DFT results

Calculations on ordered MgSe0.25Te0.75 (Amm2, no. 38) with DFT (PBEsol) yield a cell volume per atom of 31 Å³ per atom.

Calculations on Hf6ZrNbN8 (C2, no. 5) with DFT (PBEsol) yield a cell volume per atom of 11 Å³ per atom.

With r2SCAN meta-GGA, we obtain for IrRh2Co2Ni3 (Fmmm) a cell volume per atom of 12 Å³ per atom.

Calculations on ordered Al0.25In0.25Ga0.5As (P-42m, no. 111) with DFT (PBEsol) yield a cell volume per atom of 24 Å³ per atom.

With r2SCAN meta-GGA, we obtain for CsMo3S3 (P63/m, no. 176) a cell volume per atom of 24 Å³ per atom.

With r2SCAN meta-GGA, we obtain for ordered Cd0.25Mg0.5Zn0.25Te (Pmm2, no. 25) a cell volume per atom of 33 Å³ per atom.

With HSE06 hybrid DFT, we obtain for ordered LaCoGe0.5Si0.5 (P4mm, no. 99) (remark: doubtful: it relaxed to a cell whose proportions differ from the given one's by over 8%) a cell volume per atom of 22 Å³ per atom.

Calculations on Ti2Nb2NiCu3 (Pmm2, no. 25) with DFT (PBEsol) yield a cell volume per atom of 14 Å³ per atom.

Calculations on Pd2AuCu2 (C2/m, no. 12) with r2SCAN meta-GGA yield a cell volume per atom of 14 Å³ per atom.

With PET-OMat-S+D3(BJ) (machine-learned potential), we obtain for Sb3AsSe6 (P21/m) a cell volume per atom of 27 Å³ per atom.

Calculations on Ag5Cu2 (R-3m) with DFT (PBEsol) yield a cell volume per atom of 15 Å³ per atom.

With PET-MAD-S 1.6 (machine-learned potential), we obtain for BaAuAl2Ge (I4mm, no. 107) a cell volume per atom of 22 Å³ per atom.